When the reaction TiCpCl3(g) + 17 AlH(CH3)2(g) → TiAl(s) + 13 Al(CH3)3(g) + 3 AlCl(g) + 7/2 H2(g) is calculated with rev-vdW-DF2 (remark: this method missed its lab check, putting depositions too far uphill), the electronic reaction energy ΔEr is -5.12 eV, the reaction free energy ΔG(T = 200 °C, pi = 1 bar for each gas) is -4.48 eV, the reaction free energy ΔG(T = 300 °C, pi = 1 bar for each gas) is -4.55 eV and the reaction free energy ΔG(T = 400 °C, pi = 1 bar for each gas) is -4.60 eV.
We ran r2SCAN+rVV10 on r2SCAN geometries on interstitial W in amorphous GeS₂ (mean over cells' lowest sites) (remark: not checked against measurements; a learned potential made the glass; the guest binds to a flaw of the glass in some cells; inside a band) and found that its charge-state transition level (4+/2+) referenced to the VBM is -0.99 eV.
When a S monovacancy in sphalerite (ZnS) (net spin 1 μB at charge -1 and 0 μB at charge -2) is calculated with DFT-r2SCAN (remark: such values missed their lab check), the emission FWHM at 0 K for hole capture in charge state -2 is 0.24 eV.
We ran DFT-r2SCAN on a Zn atom (bonded to 4 O; 2.44 Å from the defect) at an O vacancy (charge +2; the missing O was bonded to 1 Ga and 3 Zn; nearest metals Zn at 2.3 Å, Zn at 2.4 Å, Zn at 2.7 Å, Ga at 3.0 Å and Ga at 3.5 Å) in amorphous GaZnO_x (Ga/Zn = 1/2) (remark: such values missed their lab check; a learned potential made the glass) and found that its ⁶⁷Zn NMR quadrupolar coupling parameter C_Q is 31.8 MHz and its asymmetry parameter η of the electric field gradient tensor is 0.38.
When a Zn atom (bonded to 4 O; 3.13 Å from the defect) at interstitial H (charge -1; as a hydroxyl; nearest metals Zn at 2.6 Å, Ga at 2.7 Å, In at 2.7 Å, In at 2.7 Å and Zn at 3.1 Å) in amorphous In-Ga-Zn-O (In:Ga:Zn = 2:1:1) is calculated with DFT-r2SCAN (remark: not checked against measurements; a learned potential made the glass; it may ionize in a larger cell; metals trap two of the electrons, and in HSE06 such forms are almost never as stable as charge +1; without the cell's charged background, about 0.2 eV higher per unit of positive charge; with the core hole its sign may differ), the Zn 1s binding energy shift without final-state effects, relative to the Zn average in the defect-free film is 0.35 eV and the Zn 1s BE shift (initial state only, same atom, defective minus pristine) is -0.20 eV.
When O₃(ads) → O₂(ads) + O(ads) on Rh(211) with 1.7 nm⁻² of preadsorbed hexafluoroacetylacetonate (1.78 nm² cell, hfac: hexafluoroacetylacetonate) is calculated with RPBE//rev-vdW-DF2 (remark: it may split as it lands; the layer has a lower arrangement that the search missed; the search may have missed a lower arrangement of the layer), the activation barrier relative to the adsorbed reactant is 0.01 eV.
We ran LAK on r2SCAN geometries on β-Ga2O3 (C2/m) with Ti on 1.67% of the Ga sites (6.3×10²⁰ cm⁻³) (periodic array of neutral dopants, site beside 6 O, at the undoped r2SCAN lattice, no spin-orbit coupling) (remark: not checked against measurements; dopant states pin the Fermi level, so the carrier count is an estimate) and found that its centroid of the lowest minority-spin Ti d-derived conduction-band level above the VBM is 5.31 eV, its lower band edge of the lowest minority-channel Ti d resonance in the conduction band with respect to the VBM is 5.20 eV, its top of the lowest minority-spin Ti d level in the conduction band above the valence band edge is 5.40 eV, its occupation of the lowest minority-spin Ti d level in the conduction band is 0.0 % and its share on Ti of the lowest minority-spin Ti d level in the conduction band is 76 %.
We ran BEEF-vdW on rev-vdW-DF2 geometries on an ordered monolayer of the alcohol C10H5F17O (R-OH → RO* + ½ H2, R = 1H,1H,2H,2H-perfluorodecyl) on clean Ni(111) (2.75 molecules per nm², 1 per cell) (remark: not checked against measurements; uncertain by about 0.2 μB) and found that its change in the ferromagnetic slab's spin magnetic moment on monolayer formation is 0.1 μB per molecule.
We ran DFT-HSE06 on an Ag-for-Al substitution in alpha-Al₂O₃ (net spin 1 μB at charge +1 and 2 μB at charge 0) (remark: such barriers missed their lab check, and real ones can be far lower) and found that its Marcus barrier for hole capture in charge state 0 is 0.02 eV.
When an O vacancy with 2 La in place of 2 Hf beside it near the interface of amorphous HfO2 on monolayer WS2 (1.1 Å into the amorphous HfO2 from interface 1) is calculated with r2SCAN+rVV10 (remark: one site in one model; shallow levels aren't counted; a nearby site is lower; a lower state of another sort isn't counted), the thermodynamically stable charge state over the entire 1L-WS₂ band gap is 0.00 e.
When a Si–Mn defect pair (Si_Ga–Mn_Ga) in wurtzite GaN (charge +1, spin 2, about Cs symmetry, nucleus: Ga with 4 N at 1.93 to 2.01 Å, 3.13 Å from the atom with the most spin, mean of 2 alike) is calculated with PBEsol on HSE06 geometries (remark: the isotropic part lacks core polarization), the ⁶⁹Ga isotropic hyperfine coupling is 14.9 MHz and the ⁶⁹Ga anisotropic hyperfine parameter b (A∥ = a + 2b) is 0.83 MHz.
We ran r2SCAN+rVV10 on the reaction Ti-O + HBr → Ti-Br + H-O of one molecule with one Ti-O bond in amorphous TiO2 (at one 1.74 Å bond picked as typical, with the attacked Ti bonded to 6 O, and the leaving O to 2 Ti at an angle of 165° to the bond, in the product) (remark: a learned potential made the glass; other bonds change too; the molecule splits at another bond first; the attacked bond doesn't fully break) and found that its Bader charge on the attacked Ti atom is 2.28 e, its QTAIM charge of the leaving O atom is -1.22 e, its q_Bader(Br of the molecule) is -0.53 e and its QTAIM charge of the transferred H atom is 0.68 e.
We ran LAK on r2SCAN geometries on an O atom (bonded to 2 In, 1 Ga and 1 Zn; to 1 In, 1 Ga and 1 Zn without the defect; 3.42 Å from the defect) at an O vacancy with one H 3.9 Å away (charge -1; as H on metal; the missing O was bonded to 1 In, 2 Ga and 1 Zn; the metals nearest to the vacant site are Zn at 1.5 Å, Ga at 1.8 Å, Ga at 2.1 Å, Zn at 2.6 Å and In at 3.6 Å) in amorphous In-Ga-Zn-O (In:Ga:Zn = 2:3:1) (remark: such values missed their lab check; a learned potential made the glass; metals trap two of the electrons, and in HSE06 such forms are almost never as stable as charge +1) and found that its ¹⁷O quadrupole coupling C_Q (eQV_zz/h) is 3.15 MHz.
When germanium replacing one titanium atom 0.6 Å below the C54 TiSi₂(131) surface terminated by silicon and titanium (axes a < b < c, Ge relaxes off the site) is calculated with RPBE on rescaled rev-vdW-DF2 geometries (remark: the same calculation in rev-vdW-DF2 missed its lab check on pure metals), the substitution energy E_sub (Ge on the Ti site, elemental solid reference states) is 2.58 eV and the segregation energy relative to the equivalent site 4.6 Å below the surface (negative if this site is favored) is -1.26 eV.
When the reaction of adsorbed NH₃ with adsorbed chlorine to form adsorbed NH₂ and adsorbed HCl on Al/Cu-terminated η2-CuAl(001), with cell axes ordered b < c < a is calculated with RPBE//rev-vdW-DF2 (remark: a lower minimum lies just before the saddle), the transition-state energy relative to the separately adsorbed reactants is 1.83 eV.
When an extra Zn atom in amorphous SiOCN with 11% H (Fermi level at mid-gap) is calculated with DD-PBE0 on r2SCAN geometries (remark: not checked against measurements; the glass is a bond-switching model; no lower charge was tried), the energetically favored charge state is 0.00 e.
When the exchange reaction SiH₂(CH₃)₂(g) + BH₃(g) → SiH₃CH₃(g) + BH₂CH₃(g) is calculated with transition-state theory with Eckart tunneling on ωB97M-V//ωB97X-D3(BJ) (remark: not checked against measurements), the log10 of the per-collision reaction probability at 100 °C in the high-pressure limit is -11.7, the log10 of the per-collision reaction probability at 200 °C in the high-pressure limit is -10.2, the log10 of the per-collision reaction probability at 300 °C in the high-pressure limit is -9.2 and the log10 of the per-collision reaction probability at 400 °C in the high-pressure limit is -8.5.
When the reaction Ni(iPr-amd)2* → Ni(CH3CH(CH3)NC(CH2)NCH(CH3)CH3)(iPr-amd)* + H* on Ni/Si-terminated NiSi(111) precovered with 3.9 I per nm² (1.54 nm² cell, iPr-amd: N,N'-diisopropylacetamidinate) is calculated with harmonic transition-state theory on RPBE//rev-vdW-DF2 (remark: the barrier may be too high, as the path starts above the reactants' lowest state; may be too fast, as any rise to the separated fragments isn't counted; the reactant is unbound in this method, so this means little), the log10(k1/s⁻¹), forward step, T = 200 °C is -5.5, the log10(k1/s⁻¹), forward step, T = 300 °C is -2.4 and the log10(k1/s⁻¹), forward step, T = 400 °C is -0.1.
When F on O's site next to La on Hf's site in HfSiO4 (I41/amd) (charge -1, spin 1/2, about Cs symmetry, nucleus: La with 7 O at 2.31 to 2.46 Å and 1 F at 2.42 Å, part of the defect, 4.18 Å from the atom with the most spin) is calculated with DD-PBE0 on HSE06 geometries (remark: this charge is never the stable one), the spin-up minus spin-down electron count in the atom's Voronoi cell is 0.000 electrons.
We ran B3LYP-D4/C-PCM on the transition state in the aqueous oxidation of the Ge-Si bond of GeH2(SiH3)-SiH3 (a cluster model of SiGe) by Br2 (3 further explicit waters, etchant at 1 mol/L, one-step oxidation; at this point: Ge-Br forms, Si-Br forms, Ge-Si breaks and Br-Br breaks) and found that its Ge–Si distance to the leaving group is 2.629 Å, its absolute value of the imaginary frequency is 120 cm-1, its length of the forming Ge–Br bond is 2.800 Å and its angle of the bond being formed to the leaving-group bond is 62 deg.
We ran DD-RSH-CAM on a K-for-Al substitution in ordered In₀.₇₅Al₀.₂₅As (P4̄3m) (an ordered alloy) and found that its most positive thermodynamically stable charge state is 1 e and its lowest stable charge state q is -2 e.
We ran DFT-HSE06 on N on O's site next to Si on La's site in hexagonal La2O3 (P-3m1) (charge -1, spin 1/2, on the O site with 4 La at a mean 2.39 Å, about C1 symmetry, nucleus: La with 7 O at 2.41 to 2.94 Å, with the most spin) (remark: this charge is never the stable one; the cell is far too small for this state) and found that its spin-up minus spin-down electron count in the atom's Voronoi cell is 0.130 electrons, its s contribution to the site's PAW-sphere spin magnetisation is 0.002 electrons, its p contribution to the site's PAW-sphere spin magnetisation is 0.006 electrons, its Nd↑ − Nd↓ in the atom's PAW sphere is 0.048 electrons and its atomic f spin population ρf (PAW sphere) is 0.011 electrons.
We ran DD-RSH-CAM on a Nb-for-Zn substitution in ordered Mg₀.₁₂₅Zn₀.₈₇₅Se (F4̄3m) (an ordered alloy, on the 4b site with 4 Se neighbours at a mean 2.47 Å) (remark: a charge may not be stable) and found that its most positive thermodynamically stable charge state is 3 e.
When a Mg-for-B substitution in h-BN (at the measured lattice, charge 0, spin 1/2, about C1 symmetry, nucleus: B with 3 N at 1.41 to 1.47 Å, 3.97 Å from the atom with the most spin) is calculated with DFT-HSE06 (remark: in a test radical the isotropic part was over 25% off the all-electron value), the a_iso(¹¹B) is 3.31 MHz and the axial part b of the boron-11 hyperfine tensor (where A∥ = a + 2b) is 2.57 MHz.
When K at an interstitial site in stibnite (Sb₂S₃) is calculated with r2SCAN+rVV10 with HSE06 band edges (remark: the carriers may be the host's own; a lower state may be missing; a further charge may be stable), the stable dopant charge state q (the only one) is 1 e.
We ran ωB97X-D3(BJ) on the gas-phase protolysis MoO2F2 + (CH3)3CNH2 → MoO2((CH3)3CNH)F + HF and found that its S(TS) − S(separated reactants) at 298 K and 1 bar on the singlet spin surface is -180.4 J/(mol K) and its ZPE correction to the singlet barrier height measured from the isolated reactants is -3.1 kJ/mol.
We ran DFT-r2SCAN on an O atom (bonded to 2 In and 2 Zn; 3.18 Å from the defect) at interstitial H (charge -1; as H on metal; nearest metals In at 1.9 Å, In at 2.0 Å, Zn at 2.5 Å, Zn at 2.8 Å and In at 3.0 Å) in amorphous InZnO_x (In/Zn = 2/1) (remark: such values missed their lab check; a learned potential made the glass; usually not the lowest form at this charge; the sign means little, as η is near 1) and found that its ¹⁷O quadrupole coupling C_Q (eQV_zz/h) is -1.04 MHz and its asymmetry parameter η of the electric field gradient tensor is 0.93.
We ran rev-vdW-DF2 on (CH₃)₃CN(ads) on Si-terminated t-MoSi₂(112) (N precoverage = 7.3 nm⁻²) (1.24 nm² cell) (remark: the surface itself rearranges; an adsorbed state may be short-lived; the layer has a lower arrangement that the search missed; may include a further rebuilding of the surface) and found that its d_min(N–Mo), adsorbate N to surface Mo is 2.44 Å.
We ran r2SCAN+rVV10 on the band of the C-C stretch of CH3 bonded to C (2 modes per cell) at the reacting site before the step ZnEt* → Zn* + Et* (earlier: ZnEt2 dissociates at its bond to Et) on clean Ir(111) (1.0 nm² cell) (remark: not checked against measurements; noisy force constants) and found that its per-cell infrared absorption intensity for light polarized normal to the surface is 6.0 km/mol.
We ran r2SCAN+rVV10 on the etch step F2(g) → F (on a further Si) + F (on the site's own Si), with the surface's Ge-Si (the named bond) parted, and Ge-H formed (the first reaction of F2 near the Si-Ge back bond of (*Ge)2(*GeH)SiH) on H-terminated Si₀.₅Ge₀.₅(100)-(2×1) with one H per dimer atom (near the site: one Ge that starts bonded to Si at 2.39, Si at 2.40, Si at 2.44 and Ge at 2.45 Å, 1.22 nm² cell) (remark: its k-points omit Γ, so the gap may be too wide; one random arrangement of the alloy) and found that its vacuum-referenced highest occupied eigenvalue of the slab prior to the step is -5.06 eV and its slab conduction band minimum (CBM) including surface states, relative to vacuum, before reaction is -3.38 eV.
When Ge dangling bond back-bonded to two Ge and one O near the GeO₂/Ge(001) interface (0.9 Å into the Ge from interface 1, total charge 0, reaction: among the atoms of Ge-H + HCl, a step that breaks Ge-H and O-H and forms Ge-Cl and H-H) is calculated with HISS (remark: one path at one site in one model; the products have a lower arrangement; not checked against measurements), the ΔE_rxn is 1.12 eV.
When *Al(N(CH₃)₂)3Cl → *Al(N(CH₃)₂)3 + *Cl on RuAl(110) (Al/Ru termination) is calculated with RPBE//rev-vdW-DF2 (remark: this method puts whole depositions too far uphill), the reaction energy E_rxn, non-interacting separate adsorbates is -0.43 eV.